Computed values

OZn, Li–N defect pair (Li_Zn–N_O), charge -1, spin 1/2, about C3v symmetry, nucleus: Zn with 4 O at 1.97 to 2.00 Å, 2.99 Å from the atom with the most spin by HSE06 hybrid DFT (remark: the isotropic part lacks core polarization) => ⁶⁷Zn Fermi contact parameter a -4.50 MHz, Zn-67 anisotropic HFCC A_dip (A∥ = A_iso + 2A_dip) 0.31 MHz